Compound, Space group, Case, observed, Method, Result
cubic perovskite bismuth ferrite, -, -, "BiFeO3 (phase not stated): density 8.38 g/cm³ (ceramic, X-ray density, nominal composition, minor impurity phases present, X-ray diffraction)", GGA-PBEsol, density ρ 9.500 g/cm³; average nearest-neighbor distance 2.055 angstrom; a-axis lattice constant 3.796 angstrom; minimum Bi–neighbor distance d_min 2.684 angstrom
NbReS4, -, nanosheet, -, SevenNet-0 (machine-learned potential), frequency of the lowest Γ-point optical mode (negative values denote imaginary frequencies) 74.15 1/cm
tetragonal W6CoPt, P4/mmm, -, -, GGA-PBE, net spin moment 0.04 μ_B/atom
27R-SiC, R3m, -, "a = 3.073, c = 67.86 Å (27R), density 3.21 g/cm³ (27R)", GGA-PBE, a-axis lattice constant 3.094 angstrom; unit-cell parameter c 68.36 angstrom; density ρ 3.172 g/cm³; average nearest-neighbor distance 1.895 angstrom; minimum Si–neighbor distance d_min 1.893 angstrom